{"compound": "non-crystalline Si3N4 with 4.3 surface NH2 and 4.3 surface NH per square nanometer", "system": "reaction N-H* + MoO2Cl2 → N-MoO2Cl* + HCl at a full inhibitor layer of acetic acid (bound by AcOH + NH2* → C2H3O2* + NH3; 4.3 per nm²), 1.16 nm² cell, gas at 10 Pa", "method": "transition-state theory on ωB97M-V//r2SCAN+rVV10", "remark": "not checked against measurements; its edge-sharing tetrahedra may be unusually reactive; one patch of a glass that a learned potential made; the slab has a lower form; with estimated vibrations", "common logarithm of the net per-site reaction rate in s⁻¹ at 250 °C, competition from other reactions ignored": -5.0, "common logarithm of the net per-site reaction rate in s⁻¹ at 400 °C, competition from other reactions ignored": -3.9, "common logarithm of the net per-site reaction rate in s⁻¹ at 550 °C, competition from other reactions ignored": -3.2}
{"compound": "methylated amorphous SiO2 as a model for SiOCH, with 2.8 Si–CH3 nm⁻² and 1.4 OH nm⁻²", "system": "reaction O-H* + SiPh(OMe)3 → O-SiPh(OMe)2* + MeOH (SiPh(OMe)3 = trimethoxy(phenyl)silane), 1.45 nm² cell, gas at 10 Pa", "method": "transition-state theory on r2SCAN+rVV10", "remark": "this method missed its lab check on sticking probabilities; one patch of a glass that a learned potential made; the slab may have a lower form", "common logarithm of the net per-site reaction rate in s⁻¹ at 150 °C, competition from other reactions ignored": -6.5, "common logarithm of the net per-site reaction rate in s⁻¹ at 250 °C, competition from other reactions ignored": -6.1, "common logarithm of the net per-site reaction rate in s⁻¹ at 350 °C, competition from other reactions ignored": -5.8, "common logarithm of the net per-site reaction rate in s⁻¹ at 450 °C, competition from other reactions ignored": -5.6}